Computed values

Q: What does PET-OMAD-S (machine-learned potential) give for WTeO3Se3 [Cmm2] (at 2 GPa)?
A: The volume is 25 Å³ per atom.

Task: estimate the LDA result for LaAgO2 [R-3m] (-2% uniaxial strain along [0001]).
Answer: calculated minimum direct band gap 2.783 eV